{"compound": "4H-SnS2", "system": "molybdenum substituting for tin (MoSn), 1/8 substitution", "method": "r²SCAN", "theoretical highest occupied to lowest unoccupied eigenvalue gap [eV]": 0.076}
{"compound": "monoclinic hafnium titanium sulfide HfTiS4", "space_group": "C2/m, #12", "method": "rVV10", "cell volume per atom [Å³/atom]": 21.2}
{"compound": "tetragonal FePd6In intermetallic", "space_group": "P4/mmm, #123", "system": "thallium substituting for indium (TlIn), 1/4 substitution", "method": "WC", "average DOS within approximately ±0.4 eV of the Fermi level [states/eV per atom]": 0.756, "spin polarization near the Fermi level [%]": -13.34, "net magnetic moment of the simulation cell (spin only) [μ_B]": 16.89, "maximum site-projected spin moment [μ_B]": 3.258}
{"compound": "rhombohedral Zr2WMo3 intermetallic", "space_group": "R-3m, #166", "method": "PBEsol", "average DOS within approximately ±0.4 eV of the Fermi level [states/eV per atom]": 0.588}
{"compound": "hexagonal BaPb2Br3I3", "space_group": "P-6, #174", "method": "LDA", "hole conductivity effective mass (directional harmonic mean) [m_e]": 0.676}
{"compound": "monoclinic In5GaTeSe5", "space_group": "Cm, #8", "method": "PET-MAD-S 1.6+D3(BJ) (machine-learned potential)", "formation energy from the elements [eV/atom]": -0.62}
{"compound": "monoclinic K2Cd2F2Br3Cl", "space_group": "Pm, #6", "method": "r²SCAN", "formation energy from the elements [eV/atom]": -1.95}
{"compound": "Co5Ni2", "space_group": "C2/m", "system": "(001) surface, 10.8 Å film", "method": "EAM (force field)", "surface energy γ [J/m²]": 3.12}
{"compound": "monoclinic strontium aluminum germanide Sr3Al2Ge4", "space_group": "C2/m, #12", "system": "mercury substituting for aluminum (HgAl), 1/6 substitution", "method": "MS0", "theoretical highest occupied to lowest unoccupied eigenvalue gap [eV]": 0.000}
{"compound": "Pt2Ag3", "space_group": "P2/m", "system": "neutral Ag vacancy (site 2 of 3), 30-atom cell", "method": "TM", "average DOS within approximately ±0.4 eV of the Fermi level [states/eV per atom]": 0.515}
{"compound": "cubic TiCu2Al intermetallic", "space_group": "Fm-3m, #225", "system": "silver substituting for copper (AgCu), 1/16 substitution", "method": "r²SCAN", "average DOS within approximately ±0.4 eV of the Fermi level [states/eV per atom]": 0.411}
{"compound": "orthorhombic Ni3AgCu4 intermetallic", "space_group": "Pmm2, #25", "method": "r2SCAN+rVV10", "average DOS within approximately ±0.4 eV of the Fermi level [states/eV per atom]": 0.791, "spin polarization near the Fermi level [%]": -41.85, "maximum site-projected spin moment [μ_B]": 0.493}
{"compound": "In3Ga2P2As3", "space_group": "Cm", "system": "(010) surface, 4.1 Å film", "method": "HISS", "theoretical band gap [eV]": 2.54}
{"compound": "orthorhombic titanium iridium oxide Ti3IrO(110) slab", "space_group": "Cmcm, #63", "system": "5.7 Å thick film", "method": "PBEsol", "average DOS within approximately ±0.4 eV of the Fermi level [states/eV per atom]": 0.712}
{"compound": "orthorhombic niobium vanadium oxide NbVO4", "space_group": "Pmc2_1, #26", "method": "LDA", "remark": "doubtful: it includes the strain energy of another functional's geometry", "energy of mixing ΔE_mix (reference states: VO2 and NbO2, both in space group Pnma) [meV/atom]": -6.147}
{"compound": "orthorhombic gold tin antimonide AuSn4Sb3", "space_group": "Pmn2_1, #31", "system": "gallium substituting for tin (GaSn) (site 1 of 3), 1/16 substitution", "method": "r2SCAN+SOC", "average DOS within approximately ±0.4 eV of the Fermi level [states/eV per atom]": 0.190}
{"compound": "alpha-Zn3V2O8", "system": "iron substituting for vanadium (Fe_V), 1/4 substitution", "method": "WC", "energy of substitution [eV]": 5.89}
{"compound": "TiTa4W5", "space_group": "P4/mmm", "system": "(110) surface, 6.8 Å film", "method": "r²SCAN", "avg. NN distance rNN [Å]": 2.739, "film thickness t from the outermost nuclear positions [Å]": 4.512, "shortest nearest-neighbor distance [Å]": 2.690}
{"compound": "hexagonal yttrium platinum zinc silicide Y3PtZn3Si2", "space_group": "P-62m, #189", "method": "PET-OMAD-S (machine-learned potential)", "C44 [GPa]": 80.69, "Poisson's ratio (Hill)": 0.241, "vL (polycrystal) [km/s]": 4.926, "aggregate shear-wave velocity VS [km/s]": 2.877, "Debye temperature from elastic constants [K]": 358.6}
{"compound": "monoclinic Mg2CdSe2Te", "space_group": "Cm, #8", "method": "LDA", "theoretical max. energy gap near EF [eV]": 1.738, "theoretical highest occupied to lowest unoccupied eigenvalue gap [eV]": 1.738}
{"compound": "tetragonal Ta3W2Ru intermetallic", "space_group": "P4/mmm, #123", "method": "PBEsol", "average DOS within approximately ±0.4 eV of the Fermi level [states/eV per atom]": 0.544}
{"compound": "CaZnGa3", "system": "(100) film, about 8 Å thick", "method": "HSE06", "theoretical band gap [eV]": 0.00}
{"compound": "W6Mo3Cr3C2N10", "space_group": "Cm", "method": "PET-OMat-S (machine-learned potential)", "formation energy from the elements [eV/atom]": -0.32}
{"compound": "rhombohedral KVS2O8", "space_group": "R-3, #148", "system": "nitrogen substituting for oxygen (N_O) (4-fold site), 1/32 substitution", "method": "r²SCAN", "net magnetic moment of the simulation cell (spin only) [μ_B]": 7, "maximum site-projected spin moment [μ_B]": 1.627}